DFT results

Calculations on NbPd₂ (Immm) (J ∥ [1-10] on (111), single crystal, Fuchs-Sondheimer-type diffuse surfaces with p = 0) with r2SCAN + a Boltzmann size-effect model (remark: not checked against measurements; its bulk resistivity comes from a calculation that missed its lab check) yield a resistivity at 295 K for a film thickness of 5 nm of 18.3 μΩ-cm, a resistivity at 295 K for a film thickness of 10 nm of 14.4 μΩ-cm and a resistivity at 295 K for a film thickness of 20 nm of 12.3 μΩ-cm.